Computed values

Within r2SCAN+rVV10, C2H6O [Pc] is found to have a ⟨q_Bader⟩(C) of 0.25 e, a ⟨q_Bader⟩(H) of 0.12 e and a ⟨q_Bader⟩(O) of -1.20 e.
LaMgAu4Zn2 [R-3m] was studied in r2SCAN, where its ⟨q_Bader⟩(La) equals 1.71 e, its ⟨q_Bader⟩(Mg) equals 1.63 e, its ⟨q_Bader⟩(Au) equals -1.05 e and its ⟨q_Bader⟩(Zn) equals 0.42 e.